DFT results

Q: What does PET-MAD-S 1.6 (machine-learned potential) give for ZrGe5N8 (I-4)?
A: The highest zone-center phonon frequency of the computed cell is 869.9 cm-1.

Task: estimate the hybrid DFT (HSE06) result for a neutral gallium-on-yttrium antisite defect (GaY) (next to 1 Ga, 12 Ni and 3 Y) in Y3Ni8Ga (Cm) (36-atom host supercell).
Answer: D(E) averaged from about 0.4 eV below to about 0.4 eV above EF 0.513 states/eV per atom

Q: What does hybrid DFT (HSE06) give for the (010) surface plane of Mg2ZnO3 (Ama2) (7.9 Å thin film)?
A: The calculated energy band gap is 3.89 eV.

Q: What does TPSS give for the (010) surface plane of Cd2SeTe (Pmn21) (8.9 Å thin film)?
A: The ionization potential is 5.50 eV.